[r2SCAN+rVV10] (Mg, Si) co-doped layered hexagonal AlN with 8.33% Mg and 8.33% Si on the cation sites, layers held flat, -3% biaxial strain relative to the wurtzite phase's (0001) plane, one Al40Mg4Si4N48 SQS cell: mean Bader charge of Al = 2.52 e, mean Bader charge of Mg = 1.69 e, mean Bader charge of Si = 3.19 e, mean Bader charge of N = -2.51 e
[r2SCAN+rVV10] layered hexagonal (held flat) AlN with Zn on 8.33% of the cation sites and Hf on 8.33% of the cation sites, clamped to the wurtzite phase's (0001) plane at -3% biaxial strain, one quasi-random Al40Zn4Hf4N48 cell: mean Bader charge of Al = 2.52 e, mean Bader charge of Zn = 1.09 e, mean Bader charge of Hf = 2.32 e, mean Bader charge of N = -2.38 e
[r2SCAN+rVV10] (Mg, Si) co-doped layered hexagonal Al0.75Sc0.25N with 8.33% Mg and 8.33% Si on the cation sites, layers held flat, no applied stress, one SQS realization with cell contents Al28Sc12Si4Mg4N48: mean Bader charge of Al = 2.51 e, mean Bader charge of Si = 3.12 e, mean Bader charge of Sc = 1.88 e, mean Bader charge of Mg = 1.70 e, mean Bader charge of N = -2.34 e
[r2SCAN+rVV10] (Ca, Si) co-doped layered hexagonal AlN with 16.7% Ca and 16.7% Si on the cation sites, layers held flat, +1% biaxial strain relative to the wurtzite phase's (0001) plane, one Al32Ca8Si8N48 SQS cell: mean Bader charge of Al = 2.51 e, mean Bader charge of Ca = 1.38 e, mean Bader charge of Si = 3.11 e, mean Bader charge of N = -2.42 e